First-principles data

When a (100) film of CaPd4In2 (about 8 Å thick (on the ordered crystal's own axes)) is calculated with EV93, the theoretical band gap is 0.00 eV.

When Ti3MoC3N (space group Cm) is calculated with PBEsol, the theoretical band gap is 0.00 eV.

When an ultrathin sheet of rhombohedral BiSbSeTe<sub>2</sub> (space group R-3m) (3L) is calculated with PBEsol+D3, the theoretical band gap is 0.32 eV.

When tetragonal Zr<sub>8</sub>Cu<sub>2</sub>FeNi (space group P422) is calculated with HISS, the theoretical band gap is 0.00 eV.